PBE0-D3(BJ) predicts that the gas-phase reaction Ir(acac)(chd) → Ir(acac) + chd (acac: acetylacetonato, chd: 1,3-cyclohexadiene) has a minimum Ir-C distance to the leaving ligand in the reactant of 2.069 Å, a longest Ir-C(leaving ligand) distance in the reactant geometry of 2.103 Å, a total Wiberg-Mayer bond index to the leaving ligand of 2.21, a net charge on the dissociating ligand in the undissociated reactant from Bader analysis of -0.14 e and an electronic dissociation energy to frozen fragments of 638 kJ mol⁻¹. PBE0-D3(BJ) predicts that the gas-phase reaction IrCp(CO)2 → Ir(CO)2 + Cp has a minimum Ir-C distance to the leaving ligand in the reactant of 2.244 Å, a longest Ir-C(leaving ligand) distance in the reactant geometry of 2.286 Å, a total Wiberg-Mayer bond index to the leaving ligand of 1.05, a net charge on the dissociating ligand in the undissociated reactant from Bader analysis of -0.17 e and an electronic dissociation energy to frozen fragments of 513 kJ mol⁻¹. PBE0-D3(BJ) predicts that the gas-phase reaction Ir(MeCp)(cod) → Ir(MeCp) + cod (cod: 1,5-cyclooctadiene) has a minimum Ir-C distance to the leaving ligand in the reactant of 2.093 Å, a longest Ir-C(leaving ligand) distance in the reactant geometry of 2.107 Å, a total Wiberg-Mayer bond index to the leaving ligand of 2.27, a net charge on the dissociating ligand in the undissociated reactant from Bader analysis of -0.33 e and an electronic dissociation energy to frozen fragments of 714 kJ mol⁻¹. PBE0-D3(BJ) predicts that the gas-phase reaction IrCp(C2H4)2 → IrCp(C2H4) + C2H4 has a minimum Ir-C distance to the leaving ligand in the reactant of 2.101 Å, a longest Ir-C(leaving ligand) distance in the reactant geometry of 2.108 Å, a total Wiberg-Mayer bond index to the leaving ligand of 1.17, a net charge on the dissociating ligand in the undissociated reactant from Bader analysis of -0.20 e and an electronic dissociation energy to frozen fragments of 343 kJ mol⁻¹. PBE0-D3(BJ) gives the gas-phase reaction Ir(MeCp)(C4H6) → Ir(C4H6) + MeCp (C4H6: butadiene) a minimum Ir-C distance to the leaving ligand in the reactant of 2.174 Å, a longest Ir-C(leaving ligand) distance in the reactant geometry of 2.242 Å, a total Wiberg-Mayer bond index to the leaving ligand of 1.41, a net charge on the dissociating ligand in the undissociated reactant from Bader analysis of -0.22 e and an electronic dissociation energy to frozen fragments of 584 kJ mol⁻¹. PBE0-D3(BJ) gives the gas-phase reaction Ir(EtCp)(chd) → Ir(chd) + EtCp (chd: 1,3-cyclohexadiene) a minimum Ir-C distance to the leaving ligand in the reactant of 2.177 Å, a longest Ir-C(leaving ligand) distance in the reactant geometry of 2.247 Å, a total Wiberg-Mayer bond index to the leaving ligand of 1.39, a net charge on the dissociating ligand in the undissociated reactant from Bader analysis of -0.23 e and an electronic dissociation energy to frozen fragments of 580 kJ mol⁻¹. PBE0-D3(BJ) gives the gas-phase reaction Ir(hfac)(chd) → Ir(hfac) + chd (chd: 1,3-cyclohexadiene, hfac: hexafluoroacetylacetonato) a minimum Ir-C distance to the leaving ligand in the reactant of 2.073 Å, a longest Ir-C(leaving ligand) distance in the reactant geometry of 2.108 Å, a total Wiberg-Mayer bond index to the leaving ligand of 2.19, a net charge on the dissociating ligand in the undissociated reactant from Bader analysis of -0.04 e and an electronic dissociation energy to frozen fragments of 642 kJ mol⁻¹.